r²SCAN+rVV10 gives a Ti (10-11)/Rh2P (100) stack, coincidence cell 3 a work of separation of 6.21 J/m², a shortest distance across of 2.38 Å and a contact potential of -0.572 eV.
r²SCAN+rVV10 with HSE06 band edges gives the Ru (11-20)–HfS2 monolayer interface (remark: the sheet didn't stay whole; this method failed a lab check: a barrier's change between two contacts, against spectra) an electron barrier of 0.588 eV and a hole barrier of 1.46 eV.
r²SCAN+rVV10 with HSE06 band edges gives rhombohedral Ga2O3 (0001)/Si (111) a valence offset (film less substrate) of -4.12 eV and a conduction offset (film less substrate) of -0.598 eV. Experimentally, the interface of Si with Ga2O3 (amorphous) has a valence band offset of 3.5 eV (Si's edge is the higher, amorphous Ga2O3, by PLD, XPS Kraut method) and a conduction band offset of 0.2 eV (Ga2O3's edge is the higher, amorphous Ga2O3, by PLD, XPS Kraut method).
r²SCAN+rVV10 with HSE06 band edges predicts that CaS (100)/BaSnO3 (100) has a valence offset (film less substrate) of 1.60 eV and a conduction offset (film less substrate) of 2.41 eV.
r²SCAN+rVV10 with HSE06 band edges gives the VTe2–MoSSe monolayer (Se side down) interface (remark: this method failed a lab check: a barrier's change between two contacts, against spectra) an electron barrier of 1.20 eV and a hole barrier of 0.751 eV.
r²SCAN+rVV10 predicts that a MoP (0001)/LaCd (111) stack has a work of separation of 3.02 J/m², a shortest distance across of 2.70 Å and a contact potential of 2.37 eV.
r²SCAN+rVV10 with HSE06 band edges gives a film of Ag (100) on MgSe2 (100) (remark: this method failed a lab check: a barrier's change between two metals on one substrate) an electron barrier of 1.70 eV and a hole barrier of 0.970 eV.
r²SCAN+rVV10 with HSE06 band edges gives a film of Hf (0001) on cubic C (111), coincidence cell 3 (remark: this method failed a lab check: a barrier's change between two metals on one substrate) an electron barrier of 4.09 eV and a hole barrier of 1.22 eV.
r²SCAN+rVV10 with HSE06 band edges predicts that PdS2 (001)/KCuO2 (010) has a valence offset (film less substrate) of 0.777 eV and a conduction offset (film less substrate) of -1.26 eV.
r²SCAN+rVV10 gives Im-3m Nb(110) on P21/c LaVO4(001), fit 3 a shortest distance across of 2.10 Å and an interface dipole of 0.318 eV.
a dielectric-dependent hybrid+SOC predicts that a β-Al0.25Ga1.75O3/β-Al0.75Ga1.25O3 heterostructure, (010) orientation, at the in-plane lattice constant of β-Al0.75Ga1.25O3 (remark: this method failed a lab check: barrier for holes) has a hole barrier from the first layer into the second of -0.00801 eV.
r²SCAN+rVV10 gives a CoF2 (100)/Cu3TaSe4 (110) stack a work of separation of 0.610 J/m², a shortest distance across of 1.93 Å and an interface dipole of 0.677 eV.